Calculated properties

Formula  Space group  System  experiment  Method  Remark  Result
CuPtSbS2  No. 36  -  -  r²SCAN+rVV10  -  formation energy -0.46 eV per atom
Tb2Ag2Zn15  No. 166  (0001) surface  -  r²SCAN  on the TbZn3 side of (0001), next to Tb and Zn  r²SCAN co-adsorption energy of adjacent CH4 fragments -0.03 eV
Bi(N3)3  P-1  -  -  r²SCAN+rVV10  -  computed bandgap energy 2.45 eV
Ni2GaS3  Pnma  -  -  r²SCAN  -  K_0 72 GPa
CdInSbTe  R3m  -  -  HSE06 with spin-orbit coupling where it matters, averaged at 300 K, over all directions  -  avg. m_h* at the HSE06 level 0.23 m_e
Zn5Te4Se  No. 82  -  -  DD-RSH-CAM with spin-orbit coupling  -  computed minimum direct energy gap less the fundamental gap with the dielectric-dependent range-separated hybrid DD-RSH-CAM 0.00 eV
Ga7AlP8  F-43m  -  -  the study of doping limits (r²SCAN, against HSE06's band edges)  -  E_C − E_F at the n-type doping limit -0.21 eV; p-type Fermi level limit above E_v -0.46 eV
InAl2N3  No. 36  aluminum-site vanadium  -  the study of a defect in HSE06 (with r²SCAN's lattice and size correction)  -  HSE06 donor ionization energy 1.14 eV; HSE06 ionization energy of the deepest defect level, measured from the nearer band edge 1.47 eV
VFeCo4Ga2  No. 166  (11-20) surface  -  r²SCAN  -  energy of adsorption of OH (r²SCAN meta-GGA) -1.45 eV; adsorption energy E_ads of Cl at the r2SCAN level -2.17 eV; r²SCAN adsorption energy difference ΔE_Cl − ΔE_OH -0.724 eV
LiBe4P3  R-3m  -  -  G₀W₀@r²SCAN  -  smallest direct bandgap in single-shot GW (G₀W₀) with spin–orbit effects 3.00 eV; computed difference between the direct and fundamental band gaps (G0W0+SOC) 1.25 eV
BaPd2Sb2  I4/mmm  (112) surface  -  r²SCAN+rVV10  -  electron work function 3.85 eV
K2HgSnSe4  I-42m  -  K2HgSnSe4 (tetragonal): band gap = 2.01 eV  HSE  -  computed direct band gap 2.47 eV; computed fundamental gap including spin–orbit effects 2.34 eV
Ba2CaTeO6  Fm-3m  (100) surface  -  HSE06, as a correction to r²SCAN  from the mean of two faces 0.9 eV apart; about 1.5 eV less on a face of like energy  electron affinity (EA) from the HSE06 hybrid functional 0.50 eV; HSE06 depth of the valence band maximum below the vacuum level 5.85 eV
Ca4Bi2O9  P-3c1  -  -  HSE  -  computed bandgap energy 3.18 eV
MgZr6Sn  No. 187  -  -  GGA-PBEsol  -  K_0 99 GPa
CaSm2Mo4O16  C2/c  (001) surface  -  r²SCAN  the crystal distorts in a learned potential; 4f levels left out  electron affinity χ from a semilocal functional 3.57 eV; semilocal ionization energy 7.43 eV